Crystal	Case	Functional	Remark	E_des of the gaseous product [eV]
β-Si₃N₄(0001) with 6.0 × 10¹⁴ OH/cm² and 6.0 × 10¹⁴ NH/cm²	etch step (*N)SiF3 + HF(g) → *NH + SiF4(g) (HF breaking the last Si-N back bond, with a neighbouring group of the surface as the proton's relay; once the site has reacted with 2 HF), 1.50 nm² supercell	rev-vdW-DF2//r²SCAN+rVV10	not checked against measurements; a better way to the gas may need less; the surface is metastable, as it has a lower form	0.33
bare (110)-oriented GaSb substrate	etch step *SbH2 + *SbH → *Sb + SbH3(g) (SbH3 forming from SbH2 and a neighbouring SbH; once the site has reacted with 3 HBr), 1.58 nm² supercell	r²SCAN+rVV10	not checked against measurements; a better way to the gas may need less; includes a rearrangement after desorption; other bonds change too	0.71